1. fcc Ir in Fm-3m, Co on Ir's site next to a vacancy of Ir, in the lowest form on its migration path: RPBE local moment of the impurity atom 1.6 μ_B, change in total magnetic moment due to the defect 1.9 μ_B
2. unsupported c-ZrO2(111) film (P-43m, 8 cation layers), bare slab, symmetry preserved: r2SCAN+rVV10 (remark: not checked against measurements; keeps its phase only while its symmetry is held) mean cation Bader charge QB in cation layer 1 from the higher-vacuum-level side 2.68 e, mean cation Bader charge QB in cation layer 2 from the higher-vacuum-level side 2.70 e, mean cation Bader charge QB in cation layer 3 from the higher-vacuum-level side 2.70 e, mean cation Bader charge QB in cation layer 4 from the higher-vacuum-level side 2.70 e, mean cation Bader charge QB in cation layer 5 from the higher-vacuum-level side 2.70 e, mean cation Bader charge QB in cation layer 6 from the higher-vacuum-level side 2.70 e
3. wurtzite AlN with La on 16.7% of the cation sites, (0001) film at +3% biaxial strain, one quasi-random Al40La8N48 cell, uniform polarization reversal through the layered hexagonal structure: HSE06 on r2SCAN+rVV10 geometries computed bandgap energy (at the transition state) 3.25 eV
4. silicon in Fd-3m, La on an interstitial site at the Shockley partial with a 30° angle between Burgers vector and dislocation line, Burgers vector 1/6⟨112⟩, line along ⟨110⟩, glide plane (111), core structure: glide set, with its core atoms paired along the line, one defect per 15.4 Å of line: dielectric-dependent r2SCAN hybrid on r2SCAN geometries (remark: the same calculation in r2SCAN missed its lab check) defect–dislocation binding energy for q = +1, positive for attraction 3.65 eV
5. gas-phase dissociation GaMe3⁻ → GaMe2⁻ + CH3: ωB97M-V//ωB97X-D3(BJ) (remark: not checked against measurements; the ion is at best metastable) dissociation energy D_0 2.05 eV
6. C in Fd-3m, In migration by the vacancy mechanism, path: the lowest for long-range travel, on C's site, paired with a vacancy of C, charge +1: r2SCAN meta-GGA (remark: a rival form or path lies close; this method missed its lab check) migration energy Em at ΔV/V0 = -1.5% (hydrostatic) 11.322 eV, migration energy Em at ΔV/V0 = +1.5% (hydrostatic) 10.696 eV, minimum hopping barrier among orientations at ε_biaxial = -2% in the (001) plane 11.537 eV, minimum hopping barrier among orientations at ε_biaxial = +2% in the (001) plane 10.031 eV, lowest migration barrier over all orientations with uniaxial stress along [110] giving -1% strain 10.997 eV, lowest migration barrier over all orientations with uniaxial stress along [110] giving +1% strain 10.538 eV
7. hydroxylated α-cristobalite SiO2(101) (single silanols, 4.9 OH/nm²), intact adsorbed AlMeCl2, surface coverage 0.61 nm⁻²: r2SCAN on r2SCAN+rVV10 geometries adsorbate-induced VL shift vs. the surface before adsorption 0.29 eV
8. Cl-loss channel forming BiCl⁻ in DEA to gaseous BiCl2: B2GP-PLYP-D3(BJ)//ωB97X-D3(BJ) (remark: not checked against measurements) thermodynamic threshold energy at 0 K 1.08 eV
9. amorphous HfO2 with 2.5 HBr nm⁻² adsorbed on the clean surface, 1.20 nm² surface cell: r2SCAN+rVV10 (remark: a rebuilt layer, which a real surface needn't reach; from a provisional projection; one patch of a glass that a learned potential made) average O-Hf back-bond ICOHP before surface modification (bonds that stay intact, surface O that receives 1 added H) -6.85 eV, bond-averaged ICOHP for intact back bonds from surface O with 1 added H to neighboring Hf, after modification -4.37 eV
10. substitutional Sb at the Σ5(310)[001] symmetric tilt grain boundary in fcc Cu, GB area per Sb atom 0.20 nm², pulled perpendicular to the GB at 0 K with Poisson contraction suppressed, GBs spaced 12 Å apart in a 40-site bicrystal of minimum transverse size 3.6 Å: GGA-PBEsol (remark: not checked against measurements; usually a few % past an instability) ideal tensile strength σ_max (peak normal stress) 14.6 GPa
11. the reaction CCO* → CO* + C* on Ni(111): harmonic transition-state theory on RPBE//rev-vdW-DF2 log10 kf(200 °C) in s⁻¹ 1.1, log10 kf(300 °C) in s⁻¹ 3.1, log10 kf(400 °C) in s⁻¹ 4.5, log₁₀(k_−1/s⁻¹), reverse step, per site with θ = 1 for each reacting adsorbate, T = 300 °C 3.2
12. gas-phase SiH4 activation by RhCl(PF3) through oxidative addition to yield RhH(SiH3)Cl(PF3): ωB97X-D3(BJ) q(Rh) (Hirshfeld, product) 0.21 e